First-principles data

| compound | space group | case | theory | remark | result |
|---|---|---|---|---|---|
| Si dangling bond (backed by three Si) near the interface of HfO2/nitrided SiO2 on Si(001) | - | top interface SiO₂/Si(001), no. 1, 1.1 Å on the Si side | TASK | one site in one model; the same calculation in HSE06 failed its lab check | effective correlation energy U (charge 0) 0.29 eV |
| aluminum nitride (AlN) | - | carbon-for-nitrogen substitution next to a germanium-for-aluminum substitution, charge 0, atom: C with 1 Ge at 1.85 Å and 3 Al at 1.92 to 1.94 Å, part of the defect | r²SCAN | - | Bader charge of C (ground state) -2.50 e |
| Ta4N3 | I4/mmm | Mo migration by the vacancy mechanism, an ordered alloy, on Ta's site, paired with a vacancy of Ta | RPBE on r2SCAN geometries | the same calculation in r2SCAN missed its lab check | activation energy of diffusion at a fixed vacancy concentration 4.28 eV |
| InGaZnO₄ (amorphous, low density, 4.75 g/cm³) | - | H atom (neighbours Zn at 1.65 Å (which has 3 O), Ga at 1.85 Å (3 O); nearest O at 2.74 and 2.75 Å) at an O vacancy holding two H (charge 0; as two H on metals; the missing O was bonded to 1 Ga and 2 Zn; nearest metals Ga at 1.8 Å, Zn at 2.0 Å, Zn at 2.8 Å, In at 2.9 Å and Ga at 3.7 Å) | HSE06 on r2SCAN geometries | such values missed their lab check, which had only other elements; a learned potential made the glass | quadrupole coupling C_Q of ²H 0.068 MHz; field-gradient asymmetry η 0.12 |
| F impurity in a Σ13 [-111](431) symmetric tilt boundary of BCC Mo | - | interstitial solute, areal density 3.95 nm⁻² | LAK + Landauer transport | the same calculation in r2SCAN missed its lab check on pure metals' clean boundaries; may not be converged | specific resistance added to the clean boundary's 0.316 fΩ m²; specific resistance 1.18 fΩ m²; mean electron reflection probability 57.3 %; Landauer conductance per area 0.4859 ×10¹⁵ S/m² |
| pseudomorphic V film on Cu(111) | - | - | rev-vdW-DF2 | the same calculation in r2SCAN+rVV10 missed its lab check on wetting | energy per atom to add monolayer 1 from the unstrained bulk metal (negative if it wets) 0.80 eV; energy per atom to add monolayer 2 from the unstrained bulk metal 0.02 eV; energy per atom to add monolayer 3 from the unstrained bulk metal 0.15 eV; change in surface energy from the first monolayer, against the bulk metal 2.28 J/m²; energy per atom to bury the first monolayer under the substrate's top layer -0.39 eV |
| the transition state of the gas-phase reaction HfCp2Cl2 + HOSiH2OSiH2OH → Hf(OSiH2OSiH2OH)CpCl2 + CpH | - | singlet path, step 1 of 2; path: direct proton transfer from the second OH; second reactant: a molecular model of a pair of neighbouring silanols; surface modeled: silica | ωB97X-D3(BJ) | - | Hf-C distance (bond that the reaction breaks) 3.12 Å; Hf-C Mayer bond order (bond that the reaction breaks) 0.39; H-O distance (shorter bond that the reaction breaks) 1.00 Å; H-O Mayer bond order (shorter bond that the reaction breaks) 0.76; H-O distance (longer bond that the reaction breaks) 1.17 Å; H-O Mayer bond order (longer bond that the reaction breaks) 0.40 |
| MoSi2-type CuZr₂ | - | crystal structure from r2SCAN | GGA-PBEsol | the lattice has imaginary phonons at 295 K in one or more functionals | mean Fermi velocity 4.80 ×10⁵ m/s |